{"compound": "neutral loss of OH on electron ionization of gaseous RuO2(OH) (products: RuO2⁺ + OH + 2 e⁻)", "method": "PBE0-D3(BJ)//ωB97X-D3(BJ)", "remark": "not checked against measurements", "thermochemical threshold energy at 0 K [eV]": 13.15}
{"compound": "dissociation of adsorbed W(C2H5)Cl4 into adsorbed W(C2H4)Cl4 and H on W(110)", "method": "rev-vdW-DF2", "C-H distance in the transition state (breaking bond) [Å]": 1.51, "magnitude of the transition state's imaginary frequency (rigid slab) [cm-1]": 1053, "net Bader charge on the adsorbate in the transition state [e]": -1.79, "zero-point correction to the forward barrier [eV]": -0.23}
{"compound": "wurtzite AlN with In on 8.33% of the cation sites", "system": "(0001) film at 0% biaxial strain, one quasi-random Al44In4N48 cell", "method": "PBEsol", "remark": "not checked against measurements", "longitudinal sound speed along c at open circuit [km/s]": 9.99}
{"compound": "4H-SiC", "system": "silicon–carbon divacancy (V(Si)–V(C)), hk configuration, C(h) and Si(k) sites, total magnetic moment 0 μ_B for q = -2 and 1 μ_B for q = -3", "method": "HSE06", "remark": "such barriers missed their lab check, and real ones can be far lower", "classical capture barrier from the configuration-coordinate curves (electron capture at charge -2) [eV]": 0.09, "Marcus capture barrier (electron capture at charge -2) [eV]": 0.08}